crystal	space group	case	functional	remark	net moment [μB/atom]
MnNa$_{2}$ScSe$_{4}$	P2/m	-	r²SCAN+rVV10	-	0.50
spinel nickel germanate	-	at 16 GPa	HSE	-	0.57
CoFeSb	P4/nmm	-	GGA-PBEsol	doubtful: two programs disagree under PBEsol	0.84
Ti3NbMoSi3	P4mm	on the lattice of Ti3NbMoAl3	GGA-PBEsol	-	0.12
AlMn$_{2}$Si	Immm	-	LDA	-	0.92
AlCo$_{2}$Si	Fm-3m	+1.6% biaxial strain in the (110) plane, other dimensions held	TPSS	-	0.30
AuFeO$_{6}$Sr$_{2}$	R-3	-	rev-vdW-DF2	not the ground state	0.36
CoMo$_{3}$	Immm	+1% uniaxial strain along [001], other dimensions held	r²SCAN+rVV10	-	0.54
MnRu2Bi	Immm	-	HSE	-	1.08
Al$_{3}$Fe$_{5}$	Im-3m	-	r²SCAN	-	1.50
Cs$_{2}$F$_{5}$Mo	P4/mmm	-1.5% biaxial strain in the (001) plane	r²SCAN+SOC	not the ground state	0.37
MnS	I-4m2	-	DD-r²SCANH	-	0.00